DFT results

When tetragonal Mg<sub>3</sub>Sc<sub>2</sub>Ru intermetallic in P4/mmm is calculated with LDA, the formation energy is -0.29 eV/atom. We ran r2SCAN+D3(BJ)+SOC on orthorhombic tungsten molybdenum nitride WMoN<sub>2</sub> in Amm2 and found that its formation energy is -0.34 eV/atom. When tetragonal zirconium titanium germanide ZrTi<sub>3</sub>Ge<sub>2</sub> in I4mm is calculated with r²SCAN, the formation energy is -0.70 eV/atom. When SrAl2P2 in R-3m is calculated with HSE06, the formation energy is -0.83 eV/atom.